Calculated properties

compound	symmetry	theory	result
tetragonal Ba2Pd3AuSb4 (barium palladium gold antimonide)	P-4m2	r2SCAN+rVV10	imaginary part of the interband dielectric function at 0.5 eV 55; imaginary part of the interband dielectric function at 0.75 eV 39; imaginary part of the interband dielectric function at 1 eV 28; imaginary part of the interband dielectric function at 1.25 eV 18; imaginary part of the interband dielectric function at 1.5 eV 11; imaginary part of the interband dielectric function at 2 eV 8.7
trigonal K2LiCoH6 (potassium lithium cobalt hydride)	P-3m1	r2SCAN	magnitude of CQ(Li) 0.327 MHz; highest nuclear quadrupole resonance frequency of lithium 0.163 MHz; zz component of the Co electric-field-gradient tensor in its principal axis system 0.84 ×10²¹ V/m²; ηQ(Co) 0.00; magnitude of CQ(Co) 8.49 MHz; highest nuclear quadrupole resonance frequency of cobalt 1.82 MHz
rhombohedral Ti3Ni4Zn intermetallic	R-3m	r2SCAN	dNN(Ti–Ni) 2.48 Å; dNN(Ni–Zn) 2.59 Å
monoclinic Cd2Mn3O8 (cadmium manganese oxide)	C2/m	r2SCAN+U	300 K effective density of valence-band states NV 1.5e+20 per cm³; spacing between the uppermost valence band and the next one of like spin 0.15 eV; magnitude of the VBM offset between spin channels 0.34 eV
tetragonal Ba3MgAg2 intermetallic	P4/mmm	r2SCAN	L* value 70; a* value -3; b* coordinate in CIELAB colour space -14; C* value in CIELAB color space 14
monoclinic La2ZnSi (lanthanum zinc silicide)	P21/m	r2SCAN	11 component of the elastic stiffness tensor in Voigt notation 88.9 GPa; 12 component of the elastic stiffness tensor in Voigt notation 29.5 GPa; 13 component of the elastic stiffness tensor in Voigt notation 42.5 GPa; 22 component of the elastic stiffness tensor in Voigt notation 108 GPa; 23 component of the elastic stiffness tensor in Voigt notation 28.5 GPa; 33 component of the elastic stiffness tensor in Voigt notation 88.1 GPa
Co2FeSnO6	R3	r2SCAN+U	site-resolved magnetic moment (Fe) 3.98 μ_B
orthorhombic ZnMnSnO4 (zinc manganese tin oxide)	Imma	HSE06	calculated direct gap Eg^dir 1.11 eV; calculated electronic band gap Eg with SOC included 1.11 eV
rhombohedral TlDySe2 (thallium dysprosium selenide)	R-3m	r2SCAN+rVV10	effective mass of conduction electrons within the a–b plane 0.52 m₀; conduction-band effective mass along c 2.9 m₀
monoclinic VSbTe4	C2/m	r2SCAN+rVV10	K0 31 GPa
monoclinic NaBaBSe3	C2/m	r2SCAN+rVV10	splitting of the top two valence bands 0.02 eV
orthorhombic ScOsB2 (scandium osmium boride)	Pnma	r2SCAN	ρλ along the worst axis 33.9 ×10⁻¹⁶ Ω m²
ferroelastic K1.5Na0.5SeO4	-	r2SCAN	average QTAIM atomic volume of K 19.2 Å3; average QTAIM atomic volume of Na 8.2 Å3; average QTAIM atomic volume of Se 8.2 Å3; average QTAIM atomic volume of O 17.5 Å3
cubic Laves phase UOs2	-	r2SCAN	g(EF) 1.27 per eV per atom
tetragonal gallium arsenate (GaAsO4)	I-4	r2SCAN shifted to the HSE06 gap	n∞ 1.60; high-frequency dielectric constant ε∞ 2.55; refractive index n (λ = 589 nm) 1.62; birefringence in the long-wavelength limit 0.028; double refraction for 589 nm light 0.029; Abbe number Vd 51
VPt5P	P4/mmm	r2SCAN	ρλ along the worst axis 28.7 ×10⁻¹⁶ Ω m²; transport spin polarization Pt 14 %
SmZn5	P6/mmm	r2SCAN	L* value 79; a* value 0.00; b* coordinate in CIELAB colour space -1; C* value in CIELAB color space 1
hexagonal YIr6Ge4 (yttrium iridium germanide)	P-6m2	r2SCAN	ρλ along the worst axis 33.0 ×10⁻¹⁶ Ω m²
CoNi2Pt	I4/mmm	r2SCAN	ħω_p (intraband, unscreened) 6.43 eV; lowest unscreened intraband plasma energy over electric-field directions 6.37 eV; quasi-static Q_LSPR (−ε1/ε2) at 633 nm 0.38; percentage of solar radiation absorbed by an opaque slab 29 %; daylight transmittance of a 10 nm film 15 %; hyperbolic spectral bandwidth Δ(ħω) 0.00 eV
hexagonal Ag3Zn4 intermetallic	P63/m	r2SCAN	zz component of the Ag electric-field-gradient tensor in its principal axis system -1.31 ×10²¹ V/m²; ηQ(Ag) 0.81
tetragonal ScPd4Zn5 intermetallic	P4/mmm	r2SCAN	bare plasma frequency ωpl 4.73 eV; square root of the mean-square Fermi velocity 5.35 ×10⁵ m/s; ρλ 13.1 ×10⁻¹⁶ Ω m²; lowest Drude plasma frequency 3.37 eV; maximum plasma frequency 5.28 eV; product of bulk resistivity and mean free path (ρ0λ) along the optimal axis 10.3 ×10⁻¹⁶ Ω m²
cubic CoPtZnAl intermetallic	F-43m	r2SCAN	3p orbital population per Al atom (occupied states) 2.7; centroid of the occupied Al 3p PDOS (EF = 0) -4.30 eV
rhombohedral Y6RuO12 (yttrium ruthenium oxide)	R-3	HSE06	minimum electron effective mass m*e,min over all directions 3.6 m₀; conduction-band effective mass along the heaviest axis 4.1 m₀; electron effective mass for density of states calculations 2.6 m₀; effective density of states for electrons at room temperature 1.1e+20 per cm³; mh* 3.1 m₀; hole effective mass along the lightest direction 2.8 m₀
tetragonal Fr2NbIBr5	I4mm	r2SCAN+rVV10	formation energy from the elements -1.49 eV per atom